Calculated properties

Within PBEsol ΔSCF on r2SCAN+rVV10 geometries, an N atom (bonded to N and O) of intact adsorbed N2O on a-HfO2 functionalized with OH at 6.7 groups/nm² (coverage 0.84 per nm²) (remark: its lab check passed, but had no case like this; one small patch, and a learned potential made the glass; less sure, as electrons probably drifted into a level that the hole pulls down; functionals disagree widely) is found to have an EB(N 1s) (adsorbate-free surface E_vac = 0, calibrated to one experimental line) of 409.86 eV.

Within r2SCAN ΔSCF on r2SCAN+rVV10 geometries, an N atom (in C11H24N3Zr; bonded to 2 C and Zr) of reacted ZrCp(NMe2)3 (turned into C11H24N3Zr (with H from the slab, on Ga and O)) on a-InGaZnO4 functionalized with OH at 6.9 groups/nm² (coverage 0.86 per nm²) (remark: its lab check passed, but had no case like this; one small patch, and a learned potential made the glass; the surface is metastable, as it has a lower form; other products may be lower) is found to have an EB(N 1s) (adsorbate-free surface E_vac = 0, calibrated to one experimental line) of 403.38 eV.

An N atom (bonded to H, C and N) of intact adsorbed benzotriazole on Ru(0001), with a quarter layer of O in hcp hollows (2×2) (coverage 0.99 per nm²) was studied in r2SCAN ΔSCF on r2SCAN+rVV10 geometries (remark: its lab check passed, but had no case like this), where its N 1s BE (vs. EF, one-point calibration to experiment) equals 400.51 eV.

A surface N atom (bonded to H and Al, and to Si of the adsorbate; accepting an H bond from N, donating an H bond to N; 0.1 Å above the adsorbate-free surface's top heavy atom) beside the adsorbed product of the step N-H* + SiMe3(NMe2) → N-SiMe3* + HNMe2 on NH2/H-terminated AlN(10-10) (one NH2 on each top-layer Al, one H on each top-layer N) (coverage 1.08 per nm²) was studied in PBEsol ΔSCF on r2SCAN+rVV10 geometries (remark: its lab check passed, but had no case like this; the product may have lower forms), where its EB(N 1s) (adsorbate-free surface E_vac = 0, calibrated to one experimental line) equals 401.29 eV and its ΔEB(N 1s) relative to the substrate line equals 0.34 eV.

An N atom (in C3H10NSi; bonded to H and Si, and to Si of the surface) of reacted SiMe3(NHSiMe3) (split into C3H9Si (on Si) and C3H10NSi (on Si)) on clean Si(100)-p(2×2) surface with asymmetric dimers (coverage 0.85 per nm²) was studied in HSE06 ΔSCF on r2SCAN+rVV10 geometries (remark: its lab check passed, but had no case like this; other products may be lower), where its EB(N 1s) (adsorbate-free surface E_vac = 0, calibrated to one experimental line) equals 402.41 eV.

Within HSE06 ΔSCF on r2SCAN+rVV10 geometries, an N atom (in C9H24N3Zr; bonded to 2 C and Zr; N-C 1.45 to 1.47 Å, N-Zr 2.12 Å) of reacted Zr(NEtMe)4 (split into C9H24N3Zr (on O and Si) and C3H8N (on Si)) on amorphous SiO2 after drying, with 1.4 free OH/nm² and exposed, strained Si centers (coverage 0.69 per nm²) (remark: its lab check passed, but had no case like this; one small patch, and a learned potential made the glass; the surface is metastable, as it has a lower form; other products may be lower) is found to have an EB(N 1s) (adsorbate-free surface E_vac = 0, calibrated to one experimental line) of 402.38 eV.

Within RPBE ΔSCF on r2SCAN+rVV10 geometries, an N atom (bonded to N and O) of intact adsorbed N2O on (2×2)-O_fcc/Ir(111) at θ_O = 0.25 (coverage 0.98 per nm²) (remark: at best metastable, as a reacted form is lower) is found to have a N 1s BE (vs. EF, one-point calibration to experiment) of 402.74 eV.

A surface N atom (bonded to H and 3 Ga; level with the adsorbate-free surface's top heavy atom) beside reacted HF (split into F (on Ga) and H (on N)) on clean GaN(10-10) (coverage 1.01 per nm²) was studied in PBEsol ΔSCF on r2SCAN+rVV10 geometries (remark: its lab check passed, but had no case like this; other products may be lower), where its EB(N 1s) (adsorbate-free surface E_vac = 0, calibrated to one experimental line) equals 402.90 eV and its ΔEB(N 1s) relative to the substrate line equals 0.82 eV.

An N atom (bonded to H and 2 C) of intact adsorbed imidazole on bare (111)-oriented copper surface (coverage 1.14 per nm²) was studied in r2SCAN ΔSCF on r2SCAN+rVV10 geometries (remark: its lab check passed, but had no case like this; the hole is probably overscreened in this small cell; a charge-transfer final state, so the main line may lie higher), where its N 1s BE (vs. EF, one-point calibration to experiment) equals 401.76 eV.

Within PBEsol ΔSCF on r2SCAN+rVV10 geometries, a surface N atom (bonded to 3 Si; 3.0 Å below the surface's top heavy atom; one of 11 alike) of amorphous Si3N4 slab terminated by NH2 (4.3 nm⁻²) and NH (4.3 nm⁻²) (remark: its lab check passed, but had no case like this; one small patch, and a learned potential made the glass; the surface is metastable, as it has a lower form) is found to have a N 1s XPS binding energy on the vacuum scale with single-line experimental calibration of 401.25 eV and a ΔEB(N 1s) relative to the substrate line of 0.08 eV.

A surface N atom (bonded to 5 Ti, and to Si of the adsorbate; level with the adsorbate-free surface's top heavy atom) beside intact adsorbed SiF4 on bare TiN(100) (coverage 0.86 per nm²) was studied in PBEsol ΔSCF on r2SCAN+rVV10 geometries (remark: its lab check passed, but had no case like this), where its N 1s BE (vs. EF, one-point calibration to experiment) equals 397.69 eV and its ΔEB(N 1s) relative to the substrate line equals 0.25 eV.

Within r2SCAN ΔSCF on r2SCAN+rVV10 geometries, an N atom (bonded to 2 C and Zr, and to Al of the surface; one of 3 alike) of intact adsorbed Zr(NMe2)4 on bare (0001) surface of α-Al2O3 (coverage 0.73 per nm²) (remark: its lab check passed, but had no case like this) is found to have an EB(N 1s) (adsorbate-free surface E_vac = 0, calibrated to one experimental line) of 403.64 eV.

Within HSE06 ΔSCF on r2SCAN+rVV10 geometries, an N atom (bonded to 2 C and Zr; one of 4 alike) of gaseous tetrakis(ethylmethylamido)zirconium (Zr(NEtMe)4) (isolated molecule) (remark: its lab check passed, but lacked some of these elements) is found to have a N 1s XPS binding energy on the vacuum scale with single-line experimental calibration of 402.67 eV and a N 1s XPS peak shift in binding energy, referenced to N with 3 bonded H neighbours in NH3 vapour of -2.85 eV.

An N atom (bonded to N and C) of gaseous 1,3-diisopropyltriazene (Htriaz) (isolated molecule) was studied in RPBE ΔSCF on r2SCAN+rVV10 geometries, where its N 1s XPS binding energy on the vacuum scale with single-line experimental calibration equals 404.26 eV and its N 1s XPS peak shift in binding energy, referenced to N with 3 bonded H neighbours in NH3 vapour equals -1.26 eV.

An N atom (bonded to 2 C and Zr, and to Si of the surface; one of 3 alike) of intact adsorbed ZrCp(NMe2)3 on bare CoSi2(111), ending in a Si-Co-Si trilayer (coverage 0.91 per nm²) was studied in r2SCAN ΔSCF on r2SCAN+rVV10 geometries (remark: its lab check passed, but had no case like this), where its N 1s BE (vs. EF, one-point calibration to experiment) equals 398.97 eV.